First-principles data

compound & space group & system & method & calculated E$_{LUMO}$ − E$_{HOMO}$ [eV] \\
\hline
Sn$_{2}$Si$_{7}$C & P1 & neutral vacant tin site (Va$_\text{Sn}$) (site 2 of 2), supercell size: 30 atoms & PBE & 0.000 \\
Ga$_{4}$InAlAs$_{6}$ & Cm & tin dopant on an arsenic site (Sn$_\text{As}$) (site 3 of 4), 1-in-18 replacement & PBE & 0.000 \\
Al$_{2}$GaB$_{2}$As$_{5}$ & Imm2 & neutral antisite arsenic on the aluminum sublattice (As$_\text{Al}$) (site 2 of 2), supercell size: 50 atoms & PBEsol & 0.000 \\
InGaAsSb & Pmm2 & under -1.5% of biaxial strain in the (001) plane ({001} on the underlying tetragonal axes) & PBE+D3 & 0.000 \\